Simulation summary

Task: estimate the r2SCAN meta-GGA result for an O atom (bonded to 1 In, 1 Ga and 1 Zn at 1.86 to 2.21 Å) in low-density non-crystalline InGaZnO<sub>4</sub> (mass density 5.24 g/cm³) (defect-free, quenched sample 5) (remark: such values missed their lab check; a learned potential made the glass).
Answer: ¹⁷O quadrupolar coupling constant C_Q 5.29 MHz and electric-field-gradient (EFG) asymmetry η 0.62